Calculations on SnCd6Se5Te2 (R3m) with PET-MAD-S 1.6 (machine-learned potential) yield a volume of 31.6 Å³/atom.
Calculations on C6H9N3S2 (P21) (+1.2% biaxial strain in the (001) plane) with rVV10 yield a volume of 11.8 Å³/atom.
Calculations on tetragonal SiTe2 (I4/mcm, No. 140) with r2SCAN+D3(BJ) yield a volume of 37.3 Å³/atom.
Calculations on Rb2TeCl4Br2 (I4/mmm) with vdW-DF-cx yield a volume of 31.9 Å³/atom.